First-principles data

At the TPSS level, bcc Fe (uniaxial [111] strain of -2.4%, laterally clamped) shows a density of states within about 0.2 eV of the Fermi level of 0.842 states/eV per atom, a mean Fermi velocity of 4.355 10⁵ m/s, a spin polarisation near the Fermi level of 46.30 % and a largest spin moment on one atom of 2.242 μB. As measured, unstrained Fe (Im-3m) has an ordered moment of 2.2 μB (for Fe, polarized neutron diffraction).

At the WC level, face-centered cubic Rh shows a density of states within about 0.2 eV of the Fermi level of 1.325 states/eV per atom and a mean Fermi velocity of 6.066 10⁵ m/s.